Calculated properties

Q: What does PET-MAD-S 1.6 (machine-learned potential) give for CdHg4S2Se3 [Imm2] (remark: without LO-TO splitting)?
A: The highest-frequency Γ mode without LO–TO splitting is 237 cm⁻¹.

Q: What does PET-OMAD-S (machine-learned potential) give for ordered WSi0.75Ge1.25 [#44] (remark: without LO-TO splitting)?
A: The highest-frequency Γ mode without LO–TO splitting is 354 cm⁻¹.

Q: What does PBEsol give for Ti2GaSb3 [P-4m2] (on the lattice of Zr2GaSb3) (remark: without LO-TO splitting)?
A: The highest-frequency Γ mode without LO–TO splitting is 204 cm⁻¹.

Q: What does PET-OMat-S (machine-learned potential) give for zirconium palladium phosphide (ZrPd2P2) [#164] (remark: without LO-TO splitting)?
A: The highest-frequency Γ mode without LO–TO splitting is 322 cm⁻¹.

Task: estimate the PBEsol result for Mg3Cd3S2Se4 [#156] (remark: without LO-TO splitting).
Answer: highest-frequency Γ mode without LO–TO splitting 325 cm⁻¹

Q: What does HSE06 give for TaFe4Pd intermetallic [#216] (remark: without LO-TO splitting)?
A: The highest-frequency Γ mode without LO–TO splitting is 379 cm⁻¹.

Task: estimate the r²SCAN result for cadmium mercury telluride (Cd2HgTe3) [#156] (remark: without LO-TO splitting).
Answer: highest-frequency Γ mode without LO–TO splitting 149 cm⁻¹

Q: What does PBEsol give for ordered Cd0.6Hg0.4Se0.4Te0.6 [#160] (remark: without LO-TO splitting)?
A: The highest-frequency Γ mode without LO–TO splitting is 177 cm⁻¹.